First-principles data

orthorhombic TlAuSe [Cmcm] by HSE06 -> computed minimum direct band gap 1.08 eV, calculated density 8.66 g/cm3, decomposition energy (negative if stable) 20 meV per atom
LiCoTaSe4 [R3m] by isotropic Eliashberg theory in PBEsol -> isotropic Eliashberg Tc 7.2 K
tetragonal Na2SrSbH [I4/mcm] by r2SCAN+rVV10 -> conduction-band density of states effective mass 0.75 mₑ, lightest principal electron mass 0.40 mₑ, electron effective mass in the heaviest direction 0.45 mₑ, energy separation to the next conduction band at the CBM 0.00 eV, valence-band DOS effective mass 0.93 mₑ, hole effective mass in the lightest direction 0.26 mₑ
tetragonal MgNH [P4/nmm] by r2SCAN -> CBM effective mass 0.32 mₑ
orthorhombic Cu2HgTeI2 [Cmc21] by r2SCAN+rVV10 -> calculated density 6.65 g/cm3, decomposition energy (negative if stable) 34 meV per atom, energy of cohesion 2.58 eV/atom
trigonal KY(CO3)2 [P312] by r2SCAN -> net spin moment 0.00 μ_B/atom
ThAsF [P4/nmm] by r2SCAN -> calculated density 9.06 g/cm3, energy of cohesion 5.88 eV/atom, electronic density of states at the Fermi level N(EF) 0.056 per eV per atom
LiCaPd [Pnma], wavelength: 633, thickness: 10 by PBEsol -> minimum principal-axis plasma energy ħω_p,min 3.27 eV, reflectance at 633 nm 57 %, −Re(ε)/Im(ε) at a wavelength of 633 nm 0.42, L* 79, redness (a*) 0.00, color coordinate b* 4
hexagonal YPd3H [P63/mmc] by PBEsol -> volume 14.1 Å3/atom
Zr3NiIr2Bi3 [Imm2] by r2SCAN -> formation energy -0.62 eV/atom
La2H5 [I41/amd] by r2SCAN+rVV10 -> calculated density 5.36 g/cm3, decomposition energy (negative if stable) -3 meV per atom, energy of cohesion 3.61 eV/atom, electronic density of states at the Fermi level N(EF) 0.17 per eV per atom
orthorhombic Tl2PdSe2 [Pbam] by r2SCAN+rVV10 -> computed energy gap 0.00 eV